First-principles data

crystal & symmetry & system & method & remark & result \\
\hline
lone Cr atom on unsupported monolayer 1H-MoS$_2$ with one S vacancy on the upper face, under 6% in-plane biaxial tension & - & adsorption site on approach from below & r²SCAN+rVV10 & - & atoms-in-molecules (AIM) charge on Cr 1.02 e; Hirshfeld-partitioned spin magnetization on Cr 3.84 Bohr magnetons; total spin magnetic moment 2 Bohr magnetons; shortest Cr–S distance d$_{min}$ 2.26 Å; shortest Cr–Mo distance d$_{min}$ 3.02 Å \\
Al–O bond cleavage in Al(OH)F(H$_2$O)-OAl(OH)$_2$(H$_2$O) (a cluster model of Al$_2$O$_3$) by HF$_2$⁻ in aqueous solution & - & pathway with the entering group first bound to the metal, at 1 M etchant with 3 more explicit waters & LC-ωPBE-D3(BJ)/SMD//B3LYP-D4 & this method missed its lab check; includes the metal's uptake of water; the metal may hold too few waters; forms with a further bridge, which can be much lower, were left out & relative free energy of the product complex (PC) at 25 °C, with the sum of the isolated reactants set to zero -67.4 kJ/mol \\
Si(110) with an on-top H monolayer (one per top Si) in which F replaces H at an areal density of 7.2 nm⁻² & - & recoil ejection of F from the surface, individual trajectory of fluorine recoiling perpendicularly outward from 0.03 Å below the slab's highest atom, initial kinetic energy 7.181 eV, 1 F–Si bond to the surface, 0 K, 1.25 nm² cell & r²SCAN molecular dynamics & - & attractive force drawing F back to the surface after 6.55 fs 3.93 eV/Å; attractive force drawing F back to the surface after 14.22 fs 3.24 eV/Å; attractive force drawing F back to the surface after 23.14 fs 2.53 eV/Å; attractive force drawing F back to the surface after 33.64 fs 1.44 eV/Å; attractive force drawing F back to the surface after 48.64 fs 0.78 eV/Å; attractive force drawing F back to the surface after 66.64 fs 0.34 eV/Å \\
HCOOH adsorbed on Mo(321) precovered with 2.4 (Cp) per nm² & - & 1.67 nm² cell & RPBE//rev-vdW-DF2 & the same calculation in rev-vdW-DF2 missed its lab check on clean surfaces; the layer has a lower arrangement that the search missed & adsorption energy, with more negative values meaning stronger binding -0.41 eV \\
α-quartz GeO$_2$ & P3$_1$21 & nitrogen at the oxygen position complexed with nitrogen at the oxygen position, charge +1, spin 1/2, about C1 symmetry, nucleus: Ge with 3 O at 1.72 to 1.74 Å and 1 N at 1.95 Å, 1.95 Å from the atom with the most spin & HSE06 & the isotropic part lacks core polarization & a$_{iso}$(⁷³Ge) 9.58 MHz; ⁷³Ge anisotropic hf coupling A$_{aniso}$ (A∥ = A$_{iso}$ + 2A_aniso) 0.45 MHz \\
GaN & - & phosphorus at the nitrogen position complexed with fluorine at the nitrogen position, charge +1, spin 1/2, about C1 symmetry, nucleus: F with 3 Ga at 1.99 to 2.29 Å, part of the defect, 2.53 Å from the atom with the most spin & DD-PBE0 on HSE06 geometries & this charge is never the stable one & isotropic part of the fluorine-19 hyperfine coupling 1085 MHz; ¹⁹F axial hyperfine parameter (A∥ − a$_{iso}$)/2 102 MHz; Voronoi atomic spin population ρ 0.106 electrons \\
tetragonal InAlP$_2$ & P-4m2 & bismuth at the aluminum position & DD-RSH-CAM & - & no-phonon line energy for electron trapping by the defect in charge state +1 1.36 eV; Franck–Condon shift for electron capture at charge +1 0.17 eV; average phonon energy ⟨ħω⟩ for electron trapping at a defect of charge +1 38 meV; lower limit of the Huang-Rhys parameter for electron capture at q = +1 4.4; configuration-coordinate crossing-point barrier for electron capture by the +1 charge state 2.06 eV; PL peak position for radiative electron capture by the +1 charge state 1.19 eV \\
rutile TiO$_2$ & - & cobalt at the titanium position, charge 0, spin 1/2, about C1 symmetry, nucleus: O with 3 Ti at 1.92 to 2.01 Å, 4.05 Å from the atom with the most spin & DD-PBE0 on HSE06 geometries & a lower, rearranged state exists & ¹⁷O A$_{iso}$ -0.44 MHz; anisotropic part b of the ¹⁷O hyperfine interaction (A∥ = a$_{iso}$ + 2b) -0.72 MHz; Voronoi atomic spin population ρ 0.004 electrons \\
amorphous InGaZnO_x (In/Ga/Zn molar ratio 10/1/1) & - & In atom (neighbours O at 2.05, 2.10, 2.12 and 2.16 Å; nearest metal In at 3.13 Å; 2.19 Å from the defect) at an O vacancy (charge +1; the missing O was bonded to 3 In; nearest metals In at 2.2 Å, In at 2.3 Å, In at 2.8 Å, Zn at 3.6 Å and In at 3.7 Å) & LAK on r²SCAN geometries & not checked against measurements; a learned potential made the glass; it may ionize in a larger cell; the isotropic part lacks core polarization; this form is never the stable one in HSE06 & ¹¹⁵In isotropic hyperfine coupling constant 952 MHz; ¹¹⁵In HFCC (smallest-magnitude principal component) 917 MHz; second-strongest principal hyperfine coupling to the indium-115 nucleus 920 MHz; ¹¹⁵In hyperfine coupling tensor principal component (largest in magnitude) 1018 MHz \\
gaseous In(O)Me & - & name: methyloxoindium & binary-encounter-Bethe (BEB) theory on Hartree-Fock orbitals with an ωB97M-V threshold & this method missed its lab check & peak electron-impact TICS 9.27 Å² \\
a-In-Zn-O (cation ratio In:Zn = 1:3) & - & O atom (neighbours Zn at 1.91 Å (which has 4 O), Zn at 1.92 Å (4 O), In at 2.09 Å (6 O)), defect-free quenched configuration #6, spectral broadening 1 eV, measured ZnO peak used as the energy calibration standard & r²SCAN with a full core hole & such values missed their lab check; a learned potential made the glass & X-ray absorption onset E$_{onset}$ at the O K edge (0.25 Mb criterion) 531.65 eV; center of mass of the O K-edge XAS spectrum between 528 and 548 eV 538.28 eV; O K-edge NEXAFS peak position (1st of 2) 533.8 eV; O K-edge XAS peak position (peak 2 of 2) 536.2 eV \\
InGaZnO4 & P2/m & Sn on Ga's site next to Zn on Ga's site, Ga and Zn ordered in rows, charge +1, spin 1/2, about C1 symmetry, nucleus: O with 1 Ga at 1.94 Å and 2 Zn at 2.06 to 2.11 Å, with the most spin & HSE06 & - & ¹⁷O A$_{iso}$ -53.5 MHz; anisotropic part b of the ¹⁷O hyperfine interaction (A∥ = a$_{iso}$ + 2b) -120 MHz; ¹⁷O nuclear quadrupole coupling e²Qq/h -12.2 MHz; asymmetry parameter of the electric-field-gradient (EFG) tensor 0.23; Voronoi atomic spin population ρ 0.790 electrons; PAW-sphere s spin population of the atom 0.012 electrons \\
sapphire (Al$_2$O$_3$) & - & technetium at the aluminum position, charge +2, spin 1, about C1 symmetry, nucleus: O with 1 Tc at 1.87 Å and 3 Al at 1.91 to 2.11 Å, 1.87 Å from the atom with the most spin & HSE06 & - & ¹⁷O A$_{iso}$ -1.23 MHz; anisotropic part b of the ¹⁷O hyperfine interaction (A∥ = a$_{iso}$ + 2b) -7.32 MHz; Voronoi atomic spin population ρ 0.080 electrons; PAW-sphere s spin population of the atom 0.001 electrons; local p-channel spin population (PAW-sphere projection) 0.046 electrons \\
amorphous Ga-Zn oxide (Ga:Zn = 1:5) & - & H atom (of a hydroxyl; nearest O at 0.992 and 1.59 Å; its O has Zn at 2.01 Å (which has 4 O), Zn at 2.04 Å (4 O), Zn at 2.11 Å (4 O)) at interstitial H (charge -1; as a hydroxyl; nearest metals Zn at 2.4 Å, Ga at 2.4 Å, Zn at 2.5 Å, Zn at 2.7 Å and Zn at 2.7 Å) & r2SCAN & such values missed their lab check, which had only other elements; a learned potential made the glass; metals trap two of the electrons, and in HSE06 such forms are almost never as stable as charge +1; includes a lasting rearrangement of the glass & ²H C_Q 0.202 MHz; EFG tensor asymmetry 0.01 \\
aqueous oxidation of the Ge-H bond of GeH$_2$(SiH$_3$)-H (a SiGe cluster model) by peracetic acid with HF & - & microsolvated by 3 additional waters, 1 M etchant with its components preassociated, oxidation in a single step & ωB97M-V/C-PCM//B3LYP-D4 & this method missed its lab check; the change with temperature is unreliable; B3LYP-D4 and ωB97M-V disagree, so the saddle may be misplaced; probably too high, as this functional overestimates saddles with a long O-O bond; ωB97M-V's barriers for Ge and SiGe are far above those from measured etch rates & per-bond log10 TST rate (rate in s⁻¹) for 1 M preassociated etchant at T = 80 °C -8.4 \\
amorphous InGaZnO_x (In/Ga/Zn molar ratio 2/1/3) & - & O atom (bonded to 1 In and 3 Zn; 3.53 Å from the defect) at interstitial H (charge +1; as a hydroxyl; nearest metals Zn at 2.2 Å, Zn at 2.4 Å, Zn at 2.4 Å, Zn at 2.5 Å and Zn at 3.2 Å) & HSE06 on r²SCAN geometries & such values missed their lab check; a learned potential made the glass; includes a lasting rearrangement of the glass & oxygen-17 quadrupolar coupling C_Q -1.57 MHz \\
CH$_3$C(CH$_2$)CH$_3$/HfN(100) with mixed Hf/N termination & - & - & r²SCAN+rVV10//rev-vdW-DF2 & the same calculation in rev-vdW-DF2 missed its lab check on binding energies & ΔG$_{ads}$ (harmonic approximation, 200 °C, 10 Pa) -0.17 eV; ΔG$_{ads}$ (harmonic approximation, 300 °C, 10 Pa) 0.09 eV; ΔG$_{ads}$ (harmonic approximation, 400 °C, 10 Pa) 0.35 eV \\
monoclinic HfO2 & P21/c & W on Hf's site next to a vacancy of Hf, charge -1, spin 1/2, about C1 symmetry, nucleus: Hf with 7 O at 2.04 to 2.26 Å, 4.28 Å from the atom with the most spin & HSE06 & this charge is never the stable one; the isotropic part lacks core polarization & hafnium-177 hyperfine interaction tensor eigenvalue closest to zero 1.33 MHz; principal component of A(¹⁷⁷Hf) with the second-largest magnitude 1.38 MHz; largest-magnitude principal value of the ¹⁷⁷Hf hyperfine tensor 2.48 MHz \\
a-In-Zn-O (cation ratio In:Zn = 1:2) & - & O atom (bonded to 1 In and 3 Zn; 3.76 Å from the defect) at an O vacancy (charge 0; the missing O was bonded to 1 In and 3 Zn; nearest metals Zn at 1.7 Å, Zn at 1.8 Å, In at 2.2 Å, Zn at 2.7 Å and In at 3.0 Å) & HSE06 on r²SCAN geometries & such values missed their lab check; a learned potential made the glass; it may ionize in a larger cell; includes a lasting rearrangement of the glass & oxygen-17 quadrupolar coupling C_Q -1.54 MHz \\
Cl:Si$_{0.5}$Ge$_{0.5}$(100)-2×1 with one terminal Cl on each of the two atoms of every dimer & - & one impact of a neutral 25 eV Xe atom, normal incidence, aimed 0.1 Å from the highest Si atom, on a line passing 0.64 Å from an Cl 1.9 Å above the top and 0.10 Å from an Si at the top, slab at 0 K, depths below the host's highest atom, negative above it & r²SCAN molecular dynamics & one trajectory, not a mean & ΔE$_{pot}$ at 654.9 fs 10.37 eV \\
amorphous InGaZnO_x (In/Ga/Zn molar ratio 3/1/1) & - & O atom (bonded to 2 In and 1 Ga; 3.47 Å from the defect) at interstitial H (charge +1; as a hydroxyl; nearest metals In at 2.3 Å, In at 2.6 Å, In at 2.7 Å, In at 2.9 Å and In at 3.3 Å) & r2SCAN & not checked against measurements; a learned potential made the glass; includes a lasting rearrangement of the glass; without the cell's charged background, about 0.2 eV higher per unit of positive charge; with the core hole its sign may differ & O 1s XPS binding energy shift (initial-state approximation) referenced to the mean of all O sites in the defect-free film -0.18 eV; ΔE$_B$(O 1s, initial state) with respect to the same site in the defect-free cell -0.40 eV \\
dissociation of adsorbed HCOOH into adsorbed HCOO and H on the Rh(211) surface precovered with 1.7 MeCp ligands per nm² & - & cell cross-section 1.78 nm^2 & optB88-vdW//rev-vdW-DF2 & the same calculation in rev-vdW-DF2 missed its lab check on clean surfaces' barriers; the layer has a lower arrangement that the search missed; any barrier to entering the layer is left out & TS energy vs. gas-phase reactant -0.83 eV \\
beta-Ga$_2$O$_3$ & C2/m & beryllium at the gallium position complexed with beryllium at the gallium position, charge -1, spin 1/2, on the Ga site with 4 O at a mean 1.84 Å and the Ga site with 4 O at a mean 1.84 Å, about Cs symmetry, nucleus: Ga with 6 O at 1.92 to 2.12 Å, 2.12 Å from the atom with the most spin & HSE06 & - & Voronoi atomic spin population ρ -0.007 electrons; PAW-sphere s spin population of the atom -0.003 electrons; local p-channel spin population (PAW-sphere projection) -0.006 electrons \\
α-cristobalite SiO$_2$(101) slab bearing 4.9 single silanols (≡Si-OH) per square nanometer of surface & - & band of the O-H stretch of weakly hydrogen-bonded OH bonded to Si (the lower in wavenumber of 2 such; 3 modes per cell) at the reacting site before the step O-H* + Hf(OMe)4 → O-Hf(OMe)3* + MeOH, supercell cross-section 1.6 nm² & r²SCAN+rVV10 & such values missed their lab check in r2SCAN+rVV10; rough for a hydrogen-bonded group & Morse-estimated fundamental ν$_{01}$ 3498 1/cm \\
GaP & - & missing phosphorus atom, total magnetization (μB): 1 for q = -2, 0 for q = -3 & DD-r²SCAN & one charge is never the lowest (negative U); the same atoms are lower as another defect; other motions may carry the capture; the carrier changes its orbital on the way; such barriers missed their lab check, and real ones can be far lower & nonradiative hole capture barrier in the Marcus approximation, charge state -3 before capture 1.50 eV \\
ZrO$_2$:La,Sc (P21/c monoclinic), La on 3.12% and Sc on 3.12% of cation sites, compensating vacancies on 1.56% of O sites & - & zero external stress, random alloy modelled by one Zr$_{30}$LaScO$_{63}$ SQS & HSE06 on r²SCAN+rVV10 geometries & not checked against measurements & calculated band-gap energy (counting any defect levels) 4.90 eV \\
the reaction Si2H6* → SiH3SiH2* + H* on Si-terminated PtSi(011) (axes b < a < c) precovered with 5.1 F per nm² & - & 1.58 nm² cell & rev-vdW-DF2 & this method missed its lab check on clean surfaces' barriers; it may split as it lands & barrier height from the adsorbed reactant to the transition state 0.36 eV \\
amorphous In-Ga oxide (In:Ga = 3:1) & - & O atom (bonded to 3 In at 2.13 to 2.22 Å), defect-free, quenched sample 8 & HSE06 on r²SCAN geometries & such values missed their lab check; a learned potential made the glass & oxygen-17 quadrupolar coupling C_Q 3.27 MHz \\
the gas-phase silylation Mo(N(CH3)2)4 + Si2H6 → Mo(N(CH3)2)3(SiH3) + SiH3N(CH3)2 & - & - & ωB97M-V//ωB97X-D3(BJ) & not checked against measurements; a ground state's spin is unsure & enthalpy of reaction at 298 K 4.3 kJ/mol; Gibbs free energy change for the reaction at 100 °C and 1 bar -15.5 kJ/mol; Gibbs free energy change for the reaction at 200 °C and 1 bar -20.5 kJ/mol; Gibbs free energy change for the reaction at 300 °C and 1 bar -25.3 kJ/mol; Gibbs free energy change for the reaction at 400 °C and 1 bar -30.1 kJ/mol \\
amorphous InGaZnO_x (In/Ga/Zn molar ratio 1/2/1) & - & O vacancy with one H 2.0 Å away (charge 0; as H on metal; the missing O was bonded to 2 Ga and 1 Zn; the metals nearest to the vacant site are Ga at 1.6 Å, Zn at 2.1 Å, Ga at 2.3 Å, Ga at 3.1 Å and Zn at 3.1 Å) & HSE06 & not checked against measurements; a learned potential made the glass & E$_q$ − ½(E_(q−1) + E_(q+1)) (> 0: charge state q never stable) 1.62 eV \\
F⁻ attack on a Sc(OH)F(H$_2$O)-OSc(OH)$_2$(H$_2$O) cluster representing Sc$_2$O$_3$ with Sc–O bond rupture in aqueous medium & - & with 3 more explicit water molecules and 1 mol dm⁻³ etchant, entering group attaches to the metal first, not the most favourable route found & LC-ωPBE-D3(BJ)/SMD//B3LYP-D4 & this method missed its lab check; the metal has fewer neighbors than in many solids, so may react far more easily than its film; the metal may hold too few waters; ωB97M-V's barriers on metals are below measured ones; forms with a further bridge, which can be much lower, were left out & activation free energy at 25 °C (largest rise from the reactants or any earlier minimum) 35.9 kJ/mol \\
shorted Zn$_{0.67}$Mg$_{0.33}$O thin-film capacitor (wurtzite structure, (0001) orientation) with WN(0001) electrodes terminated by nitrogen & - & 8-cation-plane alloy film, zigzag-chain minority-cation order, NiAs-type WN strained to match, abrupt contacts, single-domain state & r²SCAN+rVV10 & the same calculation in HSE06 missed its lab check; an electrode reconstructed; carriers spilled into the film in r2SCAN+rVV10, so barriers and fields reflect a pinned band edge, not the interface & electron Schottky barrier height with polarization pointing away from the interface 2.25 eV; E$_C$ − E$_F$ at the interface that the polarisation points towards 1.73 eV; Φ$_p$ (P pointing away from the interface) -0.09 eV; hole barrier height for polarization directed toward the interface 0.43 eV \\